Within HSE06, a complex of antisite Si on the C sublattice and a substitutional Al impurity at the Si site (Si$_\text{C}$–Al$_\text{Si}$) in 4H-SiC (most stable geometry for each charge state) (remark: not checked against measurements) is found to have a defect level E(+1/0) − E$_{v}$, hydrostatic strain with ΔV/V₀ = -1.5% of 0.794 eV, a defect level E(+1/0) − E$_{v}$, hydrostatic strain with ΔV/V₀ = +1.5% of 0.701 eV, a (+1/0) charge transition level above the VBM at -2% biaxial strain in the (001) plane of 0.572 eV, a (+1/0) charge transition level above the VBM at +2% biaxial strain in the (001) plane of 0.733 eV, an ε(+1/0) − E$_{VBM}$ under [100] uniaxial stress at -1% strain of 0.660 eV and an ε(+1/0) − E$_{VBM}$ under [100] uniaxial stress at +1% strain of 0.726 eV.